Simulation summary

LaYIn2O6 (P4/mmm); PBEsol; E$_f$ -2.12 eV atom⁻¹
cubic K$_2$NiF$_6$ (potassium nickel fluoride) (Fm$\bar{3}$m, cubic); PBEsol; volume per atom 14.5 Å^3/atom
tetragonal ordered Ge$_{0.1}$Si$_{0.9}$ (I$\bar{4}$, tetragonal), under biaxial strain of -2.4% in the (001) plane, other dimensions fixed; MACE-MPA-0 (machine-learned potential); strain energy 14.96 meV/atom; mean in-plane stress σ$_∥$ (positive = tensile) -5.082 GPa
MnTe (P63/mmc), +0.5% biaxial strain in the (11-20) plane; PBEsol; average Fermi velocity 3.270 10⁵ m/s; highest spin magnetic moment among all atomic sites 3.767 μ_B; strain energy 0.160 meV/atom; mean in-plane stress σ$_∥$ (positive = tensile) 0.391 GPa; vs experiment: unstrained MnTe (NiAs type, P63/mmc): ordered moment 5 μB (for Mn)
monoclinic ordered Zr$_{0.5}$Ti$_{0.5}$Si (P2/m, monoclinic); LAK; volume per atom 16.6 Å^3/atom
tetragonal ordered CaZr$_{0.5}$Ti$_{0.5}$O$_3$ (P4mm, tetragonal); RPBE (remark: doubtful); CBM effective mass 0.76 mₑ
monoclinic Mn$_9$CdZn$_2$O$_{16}$ (manganese cadmium zinc oxide) (C2, monoclinic); r²SCAN; highest spin magnetic moment among all atomic sites 4.420 μ_B
hexagonal WMo$_2$C$_3$ (tungsten molybdenum carbide) (P$\bar{6}$m2, hexagonal); SevenNet-l3i5 (machine-learned potential); bulk modulus B 382 GPa
monoclinic TiNbN$_2$ (titanium niobium nitride) (C2/m, monoclinic), (001) plane strained biaxially by -1%; PBEsol; distance from titanium to the furthest atom in its first coordination sphere 2.135 angstrom; strain component in the direction normal to (001) 0.901 %
GeSe2, sheet; PBEsol; minimum optical phonon frequency ω$_{min}$ at the Γ point (imaginary modes negative) 99.67 cm⁻¹
ZrSn4S10 (P-3m1); PBE+D3(BJ); lattice parameter a 3.660 angstrom; lattice constant c 28.91 angstrom; crystal density 4.390 g/cc; avg. NN distance r$_{NN}$ 2.577 angstrom; minimum first-shell distance around Zr 2.563 angstrom; distance from zirconium to the furthest atom in its first coordination sphere 2.563 angstrom
4H-CSi, (0001) plane strained biaxially by -1.5%; PBE; hole eff. mass (directional harmonic avg.) 0.726 mₑ; strain energy 8.948 meV/atom; mean in-plane stress σ$_∥$ (positive = tensile) -9.288 GPa; vs experiment: unstrained CSi (4H, P63mc): hole mass 1 m_e (300 K)
W2SeTe3 (P3m1); PET-OMat-S (machine-learned potential) (remark: doubtful: it includes the strain energy of another functional's geometry); E$_f$ -0.17 eV atom⁻¹
CdHgSTe (P3m1), +1.6% biaxial strain in the (0001) plane, other dimensions held; PBE; minimum optical phonon frequency ω$_{min}$ at the Γ point (imaginary modes negative) 22.42 cm⁻¹
cubic VCoSi (vanadium cobalt silicide) (F$\bar{4}$3m, cubic); PBEsol; Voigt–Reuss–Hill shear modulus 112.3 GPa; Hill-averaged Young's modulus 285.9 GPa; elastic tensor component C$_{11}$ 348.1 GPa; elastic tensor component C$_{12}$ 139.8 GPa; elastic tensor component C$_{44}$ 118.2 GPa
ordered InTe$_{0.5}$Se$_{0.5}$, ultrathin sheet; HSE06@PBE (remark: doubtful); electron affinity 4.11 eV
InAlN2 (P3m1), -0.75% uniaxial strain along [0001]; CHGNet 0.3.0+D3(BJ) (machine-learned potential); volume per atom 13.0 Å^3/atom
monoclinic Ga$_6$N$_5$P (Cm, monoclinic), under uniaxial strain of +1.5% in the [010] direction; PBEsol; volume per atom 12.7 Å^3/atom
monoclinic Cs$_3$Cu$_8$Se$_6$ (cesium copper selenide) (C2/m, monoclinic), (001) plane strained biaxially by +0.5%; PBEsol; strain energy 0.200 meV/atom; mean in-plane stress σ$_∥$ (positive = tensile) 0.450 GPa
rhombohedral AsPSiZn (R3m, rhombohedral); PBE; volume per atom 21.0 Å^3/atom
SrCaHf2O6 (Fm-3m); PBE (remark: doubtful: it includes the strain energy of another functional's geometry); E$_f$ -3.22 eV atom⁻¹
Re2S3Se (P-3m1); r2SCAN+D3(BJ); theoretical VBM–CBM gap 0.00 eV
hexagonal N$_2$NbSY (P$\bar{6}$m2, hexagonal); MACE-MPA-0 (machine-learned potential); minimum optical phonon frequency ω$_{min}$ at the Γ point (imaginary modes negative) 58.59 cm⁻¹
tetragonal MgPbF$_6$ (magnesium lead fluoride) (P4/mmm, tetragonal), at a pressure of 1.5 GPa; PW91; density of electronic states g(E) within roughly 0.2 eV on either side of the Fermi level 0.324 states/eV per atom